Simulation summary

orthorhombic GdThAu2 (Pmn21), 155Gd Mössbauer spectrum by r2SCAN meta-GGA -> Gd IS (vs. SmPd3 source) 0.26 mm/s, quadrupole coupling eQV_zz at the Gd site 3.30 mm/s, EFG tensor eigenvalue V_zz for Gd 7.50 ×10²¹ V/m², Gd quadrupolar asymmetry parameter η_Q 0.42
hexagonal GdCuAl (P-62m), 155Gd Mössbauer spectrum by r2SCAN meta-GGA -> Gd IS (vs. SmPd3 source) 0.31 mm/s, quadrupole coupling eQV_zz at the Gd site 1.66 mm/s, EFG tensor eigenvalue V_zz for Gd 3.76 ×10²¹ V/m², Gd quadrupolar asymmetry parameter η_Q 0.56
CsGdZnTeSe2 (Cmcm), 155Gd Mössbauer spectrum by r2SCAN+rVV10 -> Gd IS (vs. SmPd3 source) 0.53 mm/s, quadrupole coupling eQV_zz at the Gd site 4.34 mm/s, EFG tensor eigenvalue V_zz for Gd 9.87 ×10²¹ V/m², Gd quadrupolar asymmetry parameter η_Q 0.43
Sr2Pb2GdCu3O8 (P4/mmm), 155Gd Mössbauer spectrum by r2SCAN meta-GGA -> Gd IS (vs. SmPd3 source) 0.55 mm/s, quadrupole coupling eQV_zz at the Gd site -3.17 mm/s, EFG tensor eigenvalue V_zz for Gd -7.21 ×10²¹ V/m², Gd quadrupolar asymmetry parameter η_Q 0.00
triclinic Gd2CuPo2O6(SO4)2 (P-1), 155Gd Mössbauer spectrum by r2SCAN meta-GGA -> Gd IS (vs. SmPd3 source) 0.58 mm/s, quadrupole coupling eQV_zz at the Gd site -3.08 mm/s, EFG tensor eigenvalue V_zz for Gd -7.00 ×10²¹ V/m², Gd quadrupolar asymmetry parameter η_Q 0.67
hexagonal Gd3FeAlS7 (P63), 155Gd Mössbauer spectrum by r2SCAN meta-GGA -> Gd IS (vs. SmPd3 source) 0.58 mm/s
cubic Laves phase GdNi2, 155Gd Mössbauer spectrum by r2SCAN meta-GGA -> Gd IS (vs. SmPd3 source) -0.02 mm/s, quadrupole coupling eQV_zz at the Gd site 0.00 mm/s
hexagonal GdRh3Si2 (P6/mmm), 155Gd Mössbauer spectrum by r2SCAN meta-GGA -> Gd IS (vs. SmPd3 source) 0.45 mm/s, quadrupole coupling eQV_zz at the Gd site 3.51 mm/s, EFG tensor eigenvalue V_zz for Gd 7.98 ×10²¹ V/m², Gd quadrupolar asymmetry parameter η_Q 0.00
monoclinic RbK2GdF6 (C2/m), 155Gd Mössbauer spectrum by r2SCAN meta-GGA -> Gd IS (vs. SmPd3 source) 0.55 mm/s, quadrupole coupling eQV_zz at the Gd site -1.89 mm/s, EFG tensor eigenvalue V_zz for Gd -4.30 ×10²¹ V/m², Gd quadrupolar asymmetry parameter η_Q 0.66
hexagonal GdAuIn (P-62m), 155Gd Mössbauer spectrum by r2SCAN meta-GGA -> Gd IS (vs. SmPd3 source) 0.43 mm/s, quadrupole coupling eQV_zz at the Gd site -2.54 mm/s, EFG tensor eigenvalue V_zz for Gd -5.78 ×10²¹ V/m², Gd quadrupolar asymmetry parameter η_Q 0.94
C15 Laves phase GdRu2 (Fd-3m), 155Gd Mössbauer spectrum by r2SCAN meta-GGA -> Gd IS (vs. SmPd3 source) 0.19 mm/s, quadrupole coupling eQV_zz at the Gd site 0.00 mm/s
rhombohedral Gd2Pd6Si (R-3m), 155Gd Mössbauer spectrum by r2SCAN meta-GGA -> Gd IS (vs. SmPd3 source) 0.23 mm/s, quadrupole coupling eQV_zz at the Gd site 0.83 mm/s, EFG tensor eigenvalue V_zz for Gd 1.88 ×10²¹ V/m², Gd quadrupolar asymmetry parameter η_Q 0.00
rhombohedral RbGdSe2 (R-3m), 155Gd Mössbauer spectrum by r2SCAN+rVV10 -> Gd IS (vs. SmPd3 source) 0.52 mm/s, quadrupole coupling eQV_zz at the Gd site 1.42 mm/s, EFG tensor eigenvalue V_zz for Gd 3.22 ×10²¹ V/m², Gd quadrupolar asymmetry parameter η_Q 0.01
rhombohedral Gd2PtAl6Si4 (R-3m), 155Gd Mössbauer spectrum by r2SCAN meta-GGA -> Gd IS (vs. SmPd3 source) 0.55 mm/s, quadrupole coupling eQV_zz at the Gd site 0.42 mm/s, EFG tensor eigenvalue V_zz for Gd 0.95 ×10²¹ V/m², Gd quadrupolar asymmetry parameter η_Q 0.00
GdInI (P-3m1), 155Gd Mössbauer spectrum by r2SCAN+rVV10 -> Gd IS (vs. SmPd3 source) 0.65 mm/s, quadrupole coupling eQV_zz at the Gd site 1.19 mm/s, EFG tensor eigenvalue V_zz for Gd 2.70 ×10²¹ V/m², Gd quadrupolar asymmetry parameter η_Q 0.07
rhombohedral FrGdPo2 (R-3m), 155Gd Mössbauer spectrum by r2SCAN+rVV10 -> Gd IS (vs. SmPd3 source) 0.54 mm/s, quadrupole coupling eQV_zz at the Gd site 0.31 mm/s, EFG tensor eigenvalue V_zz for Gd 0.70 ×10²¹ V/m², Gd quadrupolar asymmetry parameter η_Q 0.11
orthorhombic Gd2TeSe2 (Immm), 155Gd Mössbauer spectrum by r2SCAN+rVV10 -> Gd IS (vs. SmPd3 source) 0.54 mm/s, quadrupole coupling eQV_zz at the Gd site 0.76 mm/s, EFG tensor eigenvalue V_zz for Gd 1.74 ×10²¹ V/m², Gd quadrupolar asymmetry parameter η_Q 0.62
rhombohedral Gd6BCl12 (R-3), 155Gd Mössbauer spectrum by r2SCAN+rVV10 -> Gd IS (vs. SmPd3 source) 0.53 mm/s, quadrupole coupling eQV_zz at the Gd site -2.96 mm/s, EFG tensor eigenvalue V_zz for Gd -6.73 ×10²¹ V/m², Gd quadrupolar asymmetry parameter η_Q 0.69
LiSrGdSe3 (C2/m), 155Gd Mössbauer spectrum by r2SCAN+rVV10 -> Gd IS (vs. SmPd3 source) 0.51 mm/s, quadrupole coupling eQV_zz at the Gd site -0.54 mm/s, EFG tensor eigenvalue V_zz for Gd -1.23 ×10²¹ V/m², Gd quadrupolar asymmetry parameter η_Q 0.60
tetragonal LaGdO2Br2 (P4mm), 155Gd Mössbauer spectrum by r2SCAN+rVV10 -> Gd IS (vs. SmPd3 source) 0.56 mm/s, quadrupole coupling eQV_zz at the Gd site 8.27 mm/s, EFG tensor eigenvalue V_zz for Gd 18.8 ×10²¹ V/m², Gd quadrupolar asymmetry parameter η_Q 0.00
tetragonal GdScGeH (I4/mmm), 155Gd Mössbauer spectrum by r2SCAN meta-GGA -> Gd IS (vs. SmPd3 source) 0.57 mm/s
rhombohedral GdTaC2 (R-3m), 155Gd Mössbauer spectrum by r2SCAN meta-GGA -> Gd IS (vs. SmPd3 source) 0.34 mm/s, quadrupole coupling eQV_zz at the Gd site -2.93 mm/s, EFG tensor eigenvalue V_zz for Gd -6.66 ×10²¹ V/m², Gd quadrupolar asymmetry parameter η_Q 0.00
cubic Cs2KGdAt6 (Fm-3m), 155Gd Mössbauer spectrum by r2SCAN+rVV10 -> Gd IS (vs. SmPd3 source) 0.52 mm/s, quadrupole coupling eQV_zz at the Gd site 0.00 mm/s
orthorhombic KGdF4, 155Gd Mössbauer spectrum by r2SCAN meta-GGA -> Gd IS (vs. SmPd3 source) 0.62 mm/s, quadrupole coupling eQV_zz at the Gd site -1.87 mm/s, EFG tensor eigenvalue V_zz for Gd -4.26 ×10²¹ V/m², Gd quadrupolar asymmetry parameter η_Q 0.79